Computed values

* Ti6SeO5 (P-62m), +2% biaxial strain in the (10-10) plane, other dimensions held: DFT (PBEsol) lowest optical phonon at the zone centre (negative if imaginary) 147.1 cm⁻¹